Calculated properties

DFT (r2SCAN) run on gamma-CuBr (F-43m), +2% biaxial strain in the (111) plane finished: lowest optical phonon at the zone centre (negative if imaginary) = 122.4 cm⁻¹